Simulation summary

compound  symmetry  system  method  remark  result
HfZrO4  Pc  Mg on Hf's site next to interstitial H, an ordered alloy, in its lowest form at each charge  DD-r2SCAN  the pair may not be bound; not checked against measurements  relaxation volume in charge state -3 with the Fermi level at the valence band maximum 6.4 Å3; defect relaxation volume in charge state -3 at E_F = E_CBM -0.1 Å3; change in formation energy per unit tensile biaxial strain in the (001) plane for charge state -3 with the Fermi level at the valence band maximum -43 meV/%; strain derivative of the defect formation energy under uniaxial tension along [100], charge state -3, Fermi level at the VBM 70 meV/%
gas-phase DEA pathway of Hf(NH2)4 with Hf(NH2)3⁻ as the ionic fragment and NH2 as the neutral fragment  -  -  PBE0-D3(BJ)//ωB97X-D3(BJ)  not checked against measurements  0 K thermochemical limit for the reaction 4.26 eV
the gas-phase silylation Sc(MeCp)3 + SiH4 → Sc(MeCp)2(SiH3) + MeCpH  -  MeCpH: 1-methylcyclopentadiene  ωB97X-D3(BJ)  -  bond length r(Sc–C) (reactant 1, reacting bond) 2.50 Å; Mayer's bond order for the reacting scandium-carbon bond in the first-listed reactant 1.63; Hirshfeld atomic charge on scandium in reactant 1 0.42 e; separation between the H and Si atoms of the second reactant's reacting bond 1.48 Å; H–Si Mayer bond order in the second reactant (reacting bond) 0.96
monoclinic HfO2  P21/c  vacancy on O's site, threefold O site, charge +2  r²SCAN  a lower structure may have been missed; this charge state may not be the stable one  minimum vacancy-to-oxygen distance d_min 2.15 Å; minimum vacancy-to-hafnium distance d_min 2.26 Å; vacancy–Hf distance (2nd nearest Hf atom) 2.28 Å; separation between the vacant lattice site and its 3rd nearest hafnium atom 2.30 Å; vacancy–O distance (2nd nearest O atom) 2.41 Å; separation between the vacant lattice site and its 3rd nearest oxygen atom 2.52 Å
the reaction Co(C2H5)Cl* → Co(C2H4)Cl* + H* on Co(0001)  -  -  rev-vdW-DF2  this method missed its lab check  forward barrier E_a,fwd, referenced to the adsorbed reactant 0.60 eV
Si(100)-(2×1), with one Cl on each dimer atom  -  etch step (*Ge)2(*SiCl)SiCl + Cl2(g) → (*Ge)2SiCl2 + *SiCl2 (Cl2 breaking the Si-Si dimer bond; Ge in place of two of the site's Si neighbours), 1.18 nm² cell  r2SCAN+rVV10  not checked against measurements  adsorption energy of the unreacted molecule (negative = exothermic) -0.18 eV; ΔE_rxn (separated reactants → product) -1.65 eV
5-layer stack of WS2 in AbA BaB CbC BcB CbC stacking  -  anion positions in capital letters, lowest atomic plane first  r2SCAN+rVV10  not checked against measurements  avg. ESP at layer 5 atoms minus avg. ESP at layer 4 atoms (bottom-up numbering) -6.9 mV; 2D electron density gained by layer 5 from layer 4 beneath it 0.06 ×10¹² cm⁻²
gas-phase reaction La(OtBu)3 + NH3 → La(NH2)(OtBu)2 + tBuOH  -  -  ωB97M(2)//PBE0-D3(BJ)  not checked against measurements  enthalpy of reaction at 298 K 92.8 kJ/mol